Computed values

With SCAN, we obtain for BaMgBiH(11-20) surface [P3m1] (12.0 Å film) (remark: doubtful: it includes the strain energy of another functional's geometry) a surface energy of 0.62 J m⁻². Calculations on MgLa₂Co₂(010) surface [Immm] (11.4 Å film) with HSE (remark: doubtful: it includes the strain energy of another functional's geometry) yield a surface energy of 0.87 J m⁻². With SOGGA, we obtain for Pd₅CuGa₆(010) surface [Cmmm] (19.5 Å film) (remark: doubtful: it includes the strain energy of another functional's geometry) a surface energy of 1.14 J m⁻². Calculations on HfZr₂Cr₂N₅(100) surface [C2/m] (10.4 Å film) with r²SCAN (remark: doubtful) yield a surface energy of 1.67 J m⁻².